[DFT-r2SCAN] CaBe2Ge2-type GdIr2Si2: maximum on-site magnetic moment = 7.09 μB, magnetisation μ0M = 0.00 T, abs((N_↑ − N_↓)/(N_↑ + N_↓)) at EF = 0.0 %, lowest energy among non-FM spin configurations, referenced to FM = -7 meV per magnetic atom
[r²SCAN+U] rhombohedral nickel iron fluoride NiFeF6 (R32, No. 155): heat of formation = -2.22 eV per atom
[r²SCAN+U] orthorhombic barium iron osmium oxide Ba3FeOsO7 (Amm2, No. 38): heat of formation = -2.22 eV per atom
[DFT-HSE06] O2-LiCoO2 (P63mc): computed minimum direct band gap = 4.33 eV
[vdW-DF-cx] monoclinic GeHfPo2Te2 (Cm, No. 8): volumetric mass density = 8.65 g/cm³, N(EF) = 0.02 per eV per atom
[DFT-r2SCAN] orthorhombic tantalum beryllium phosphide TaBeP (Pnma, No. 62): cell volume per atom = 12.5 A^3/atom
[r²SCAN+rVV10] Tl2MnSnTe4 (I-42m): volumetric mass density = 7.07 g/cm³, energy above the convex hull of competing phases = -12 meV atom⁻¹, cohesive energy = 3.09 eV per atom
[DFT-PBE] tetragonal cesium gallium chloride CsGaCl4 (I4_1/a, No. 88): magnetic moment = 0.00 μB/atom